First-principles data

With DFT-PBEsol, we obtain for Co$_{6}$PtPd (space group P4/mmm, tetragonal) (+3.6% strain along [110], no Poisson relaxation) an average distance from each atom to its closest neighbor of 2.545 Å, a minimum first-shell distance around Pt of 2.545 Å and a maximum distance from Pt to its first-shell neighbors of 2.637 Å. Calculations on Zn4S2SeTe (space group Pm) (-2.4% biaxial strain in the (001) plane, other dimensions held) with DFT-HSE06 yield an average distance from each atom to its closest neighbor of 2.365 Å, a minimum first-shell distance around Se of 2.392 Å and a maximum distance from Se to its first-shell neighbors of 2.451 Å. Calculations on V3Mo3Si2 (space group R32) (+1.8% shear strain between [1-100] and [0001]) with DFT-r2SCAN yield an average distance from each atom to its closest neighbor of 2.443 Å, a minimum first-shell distance around Si of 2.614 Å and a maximum distance from Si to its first-shell neighbors of 2.731 Å. With r2SCAN+rVV10, we obtain for Sn$_{2}$As$_{2}$Te$_{5}$ (space group P$\bar{3}$m1, trigonal) ((0001) in-plane biaxial strain of -1.5%, no out-of-plane cell relaxation) an average distance from each atom to its closest neighbor of 2.958 Å, a minimum first-shell distance around As of 2.831 Å and a maximum distance from As to its first-shell neighbors of 3.017 Å. With DFT-HSE06, we obtain for GeCu$_{2}$O$_{4}$ (space group C2/c, monoclinic) ((110) in-plane biaxial strain of -1.5%, no out-of-plane cell relaxation) an average distance from each atom to its closest neighbor of 1.806 Å, a minimum first-shell distance around Cu of 1.924 Å and a maximum distance from Cu to its first-shell neighbors of 1.939 Å. With DFT-HSE06, we obtain for LiTaO3 (space group R-3c) (+4.5% shear strain between [0001] and [1-100]) an average distance from each atom to its closest neighbor of 1.967 Å, a minimum first-shell distance around O of 1.965 Å and a maximum distance from O to its first-shell neighbors of 2.003 Å. Calculations on NpPd$_{2}$Si$_{2}$ (space group I4/mmm, tetragonal) ((110) in-plane biaxial strain of +3.6%, no out-of-plane cell relaxation) with DFT-PBEsol (remark: not the ground state) yield an average distance from each atom to its closest neighbor of 2.581 Å, a minimum first-shell distance around Si of 2.404 Å and a maximum distance from Si to its first-shell neighbors of 2.507 Å. Calculations on TaVAl6 (space group Cmmm) (+2% biaxial strain in the (010) plane, other dimensions held) with DFT-r2SCAN yield an average distance from each atom to its closest neighbor of 2.670 Å, a minimum first-shell distance around V of 2.628 Å and a maximum distance from V to its first-shell neighbors of 2.870 Å. Calculations on Ag$_{3}$InSe$_{2}$ (space group R32, rhombohedral) (with the lattice vectors of Ag$_{3}$AuSe$_{2}$) with DFT-r2SCAN yield an average distance from each atom to its closest neighbor of 2.729 Å and an average In-site bond length (2 nearest neighbors) of 2.688 Å. Calculations on Rb$_{2}$PbSe$_{2}$ (space group Ibam, orthorhombic) (with the lattice vectors of Rb$_{2}$PbTe$_{2}$) with DFT-HSE06 yield an average distance from each atom to its closest neighbor of 3.316 Å and an average Se-site bond length (2 nearest neighbors) of 3.021 Å. Calculations on Rh$_{3}$Ni$_{3}$Cu (space group Cm, monoclinic) (with the lattice vectors of Co$_{3}$Ni$_{3}$Cu) with DFT-r2SCAN yield an average distance from each atom to its closest neighbor of 2.426 Å and an average Rh-site bond length (12 nearest neighbors) of 2.485 Å. With DFT-r2SCAN, we obtain for Pt$_{5}$Au (space group Cmmm, orthorhombic) (with the lattice vectors of Pt$_{5}$Ni) an average distance from each atom to its closest neighbor of 2.731 Å and an average Au-site bond length (12 nearest neighbors) of 2.754 Å. With DFT-r2SCAN, we obtain for Ru$_{2}$VO$_{6}$ (space group P4$_{2}$/mnm, tetragonal) (with the lattice vectors of Ta$_{2}$VO$_{6}$) an average distance from each atom to its closest neighbor of 1.980 Å and an average Ru-site bond length (6 nearest neighbors) of 2.056 Å. Calculations on ScGaGe (space group Cmcm) (on the lattice of ScSiGe) with DFT-PBEsol yield an average distance from each atom to its closest neighbor of 2.690 Å and an average Ga-site bond length (10 nearest neighbors) of 2.758 Å. Calculations on NbS (space group P$\bar{6}$m2, hexagonal) ((0001) in-plane biaxial strain of +2.25%, no out-of-plane cell relaxation) with DFT-r2SCAN yield an average distance from each atom to its closest neighbor of 2.558 Å, a minimum first-shell distance around Nb of 2.558 Å and a maximum distance from Nb to its first-shell neighbors of 2.558 Å. With DFT-HSE06, we obtain for AsNO (space group I212121) (on the lattice of PNO) an average distance from each atom to its closest neighbor of 1.718 Å and an average As-site bond length (4 nearest neighbors) of 1.721 Å. Calculations on CdPbO$_{3}$ (space group R$\bar{3}$, rhombohedral) (with the lattice vectors of CdSnO$_{3}$) with DFT-HSE06 yield an average distance from each atom to its closest neighbor of 2.108 Å and an average Pb-site bond length (6 nearest neighbors) of 2.142 Å. With DFT-PBEsol, we obtain for MnNiGe (space group P6$_{3}$/mmc, hexagonal) (udud magnetic order) an average distance from each atom to its closest neighbor of 2.404 Å. With DFT-PBEsol, we obtain for FeRh$_{2}$Ge (space group I4/mmm, tetragonal) (120° spiral spin structure) an average distance from each atom to its closest neighbor of 2.598 Å. Calculations on SrBaTiVO$_{6}$ (space group F$\bar{4}$3m, cubic) (with the lattice vectors of SrBaZrVO$_{6}$) with DFT-r2SCAN yield an average distance from each atom to its closest neighbor of 2.171 Å and an average Ti-site bond length (6 nearest neighbors) of 2.036 Å. Calculations on Cs$_{3}$Na$_{2}$Cl$_{3}$IBr (space group I$\bar{4}$m2, tetragonal) (with the lattice vectors of Cs$_{3}$Ag$_{2}$Cl$_{3}$IBr) with DFT-HSE06 yield an average distance from each atom to its closest neighbor of 2.992 Å and an average first-shell bond length around the Na site of 2.577 Å. Calculations on rhombohedral LaGaO$_{3}$ ([0001], [1$\bar{1}$00] shear strain component = +3.6%) with DFT-HSE06 yield an average distance from each atom to its closest neighbor of 2.055 Å, a minimum first-shell distance around O of 1.958 Å and a maximum distance from O to its first-shell neighbors of 2.001 Å. Calculations on Ga$_{3}$AlN$_{2}$As$_{2}$ (space group Pm, monoclinic) ((001) in-plane biaxial strain of +2%, no out-of-plane cell relaxation) with DFT-r2SCAN yield an average distance from each atom to its closest neighbor of 2.066 Å, a minimum first-shell distance around As of 2.392 Å and a maximum distance from As to its first-shell neighbors of 2.470 Å. Calculations on Hf3Ga2 (space group P4/mbm) (+3% biaxial strain in the (001) plane, other dimensions held) with DFT-r2SCAN yield an average distance from each atom to its closest neighbor of 2.748 Å, a minimum first-shell distance around Ga of 2.606 Å and a maximum distance from Ga to its first-shell neighbors of 2.947 Å.